Simulation summary

Mn substituting for Al at the Σ5 (310)[001] symmetric tilt grain boundary in θ-CuAl2, 1.1 solute atoms per nm² by DFT-LDA (remark: may include another fault beside the boundary) -> magnetic moment of the Mn solute 3.17 μB